At the r2SCAN level, Sr5O(AsO4)3 [P63/m, hexagonal] shows a spacing between the uppermost valence band and the next one of like spin of 0.00 eV.

According to r2SCAN, NiP [Pbca, orthorhombic] has a stiffness coefficient c11 of 282 GPa, a stiffness coefficient c12 of 99.9 GPa, a stiffness coefficient c13 of 87.1 GPa, a stiffness coefficient c22 of 273 GPa, a stiffness coefficient c23 of 135 GPa and a stiffness coefficient c33 of 275 GPa.

At the r2SCAN level, BaIrGa3 [Pm-3m, cubic] shows an average QTAIM atomic volume of Ba of 28.1 Å3, an average QTAIM atomic volume of Ir of 24.6 Å3 and an average QTAIM atomic volume of Ga of 20.4 Å3.

At the r2SCAN level, Y12Ni6Pt [Im-3, cubic] shows a formation energy per atom of -0.35 eV per atom.

At the HSE06 level, Rb2PbCdBr6 [Fm-3m, cubic] shows a calculated smallest direct band-gap energy E_g,dir of 3.51 eV, a calculated band gap in the presence of spin-orbit coupling of 2.39 eV and a calculated SOC-corrected minimum direct gap of 3.27 eV.

At the r2SCAN level, Ca2In5Ga [I4/mmm] shows a Ca 3d PDOS at E_F (states/eV/Ca atom) of 0.36, an In 5s PDOS at E_F (states/eV/In atom) of 0.077, an In 5p PDOS at E_F (states/eV/In atom) of 0.29, a Ga 4s PDOS at E_F (states/eV/Ga atom) of 0.10 and a Ga 4p PDOS at E_F (states/eV/Ga atom) of 0.33.

According to r2SCAN+rVV10, C8H14O6 [P21, monoclinic] has an n-type DOS effective mass of 16 m₀, a CB effective density of states at 300 K of 1.6e+21 cm⁻³, an energy separation between the two lowest conduction bands of 0.00 eV, a hole effective mass of 4.7 m₀, a hole DOS effective mass of 4.6 m₀ and a N_V (300 K) of 2.5e+20 cm⁻³.

According to r2SCAN shifted to the HSE06 gap+SOC, Tl3ThCl7 [Cm, monoclinic] has a threshold energy for direct absorption of 1 per micrometer of 4.64 eV, a calculated energy difference ΔE (absorption onset minus band gap) of 0.12 eV, a threshold energy for direct absorption of 10 per micrometer of 4.83 eV, a 589 nm absorption coefficient due to k-conserving transitions of 0.00 per μm and a theoretical maximum power conversion efficiency of a 0.5 μm thick solar cell from direct absorption of 0.0 %.

At the r2SCAN level, NbFeCoAl [F-43m, cubic] shows a real dielectric function ε_1(633 nm) of 14 and an ε″(633 nm) of 23.

At the r2SCAN level, YRuAl [Pbcm, orthorhombic] shows a formation energy per atom of -0.58 eV per atom.

According to r2SCAN, Sr5Zn4In [P4/mmm, tetragonal] has a small-sphere absorption in water over the 400–700 nm range of 36 μm²/μm³ and a small-sphere absorption in water over the 700–1350 nm range of 7.5 μm²/μm³.

At the r2SCAN level, YZrZn10 [Pmmm, orthorhombic] shows an electric field gradient V_zz at Y of 2.27 ×10²¹ V/m², a quadrupole asymmetry parameter for yttrium of 0.64, an electric field gradient V_zz at Zr of 3.34 ×10²¹ V/m², a quadrupole asymmetry parameter for zirconium of 0.30, an unsigned quadrupole coupling constant (QCC) of Zr of 14.2 MHz and a highest Zr NQR frequency of 4.19 MHz.

According to r2SCAN, K2NaPaO4 [P2/m, monoclinic] has a formation energy per atom of -2.69 eV per atom.

According to r2SCAN, SrAgHg2F8 [I-4m2, tetragonal] has a CBM effective mass of 16.00 m₀.

According to r2SCAN+rVV10, Cs4CuAgP2 [C2/m, monoclinic] has an n-type DOS effective mass of 0.66 m₀, a CB effective density of states at 300 K of 1.3e+19 cm⁻³, an energy separation between the two lowest conduction bands of 0.86 eV, a hole effective mass of 1.5 m₀, a hole DOS effective mass of 1.5 m₀ and a N_V (300 K) of 4.6e+19 cm⁻³.

According to r2SCAN+rVV10, TlPdPaSe3 [Cmcm] has an effective mass of electrons along the crystallographic a axis of 4.5 m₀ and an effective electron mass in the b direction of 39 m₀.

At the r2SCAN level, YRhGa2 [Cmcm] shows an occupation n_4p per Ga atom of 2.2 and a mean energy of the filled gallium 4p states measured from the Fermi level of -2.89 eV.

At the r2SCAN level, VCoRhZn [P4mm, tetragonal] shows a ρλ along the worst axis of 20.0 ×10⁻¹⁶ Ω m².

According to r2SCAN, NbZnGa2 [P4/mmm] has a volume of 15.3 Å³/atom.

At the r2SCAN level, FrLiAmO3 [Cmcm, orthorhombic] shows a volume of 17.7 Å³/atom.

According to r2SCAN+U, Rb6CuSi2O8 [P-1, triclinic] has a mean net atomic charge of Rb from Bader analysis of 0.85 e, a mean net atomic charge of Cu from Bader analysis of 1.04 e, a mean net atomic charge of Si from Bader analysis of 3.27 e and a mean net atomic charge of O from Bader analysis of -1.58 e.

At the r2SCAN level, Rh2TaIn [I4/mmm] shows an unscreened Drude plasma frequency ħω_p of 3.00 eV, a smallest principal value of unscreened ħω_p of 2.17 eV, a lowest plasmon energy ħω_pl of 15.35 eV, a total solar absorptance of an opaque surface of 48 %, a fraction of daylight transmitted by a 10-nm-thick film of 17 % and a hyperbolic spectral bandwidth Δ(ħω) of 0.00 eV.

At the r2SCAN level, CoNiAl2 [P4/mmm, tetragonal] shows a site-resolved magnetic moment (Co) of 0.77 Bohr magnetons and a site-resolved magnetic moment (Ni) of 0.11 Bohr magnetons.

At the r2SCAN level, Ca4Rh2Ag [I4/mmm, tetragonal] shows an interband ε_2 at 3 eV of 6.6 and an interband ε_2 at 5 eV of 4.0.